Calculated properties

LDA run on IrMoO5 [Amm2], ε_biax = -2.4% in the (001) plane finished: density of states within about 0.2 eV of the Fermi level = 0.262 states/eV per atom, energy relative to the unstrained cell = 30.27 meV/atom, mean in-plane stress, positive in tension = -16.71 GPa
optB86b-vdW run on SnS, sheet, on the lattice of SnSe finished: electron effective mass = 0.24 m_e
PBEsol run on Co7Sn4 [P-6m2] finished: magnetic moment = 0.45 μB/atom
RPBE run on Li9Ge4 [P6_3/mmc] (remark: doubtful: it includes the strain energy of another functional's geometry) finished: formation energy = -0.33 eV/atom
PBE run on AuCu5Cl6 [R3] finished: volume = 20.9 Å³/atom
PET-OMat-S (machine-learned potential) run on PtCo7Ge7Si [Cm], -2% biaxial strain in the (010) plane finished: energy relative to the unstrained cell = 4.593 meV/atom, mean in-plane stress, positive in tension = -2.491 GPa
PBE run on Sr2IrO2S2 [I4/mmm] (remark: doubtful: it includes the strain energy of another functional's geometry) finished: formation energy = -1.50 eV/atom
PBEsol run on Li3N [P6/mmm], +1% biaxial strain in the (0001) plane finished: hole mass (harmonic mean over directions) = 1.348 m_e, energy relative to the unstrained cell = 0.705 meV/atom, mean in-plane stress, positive in tension = 1.525 GPa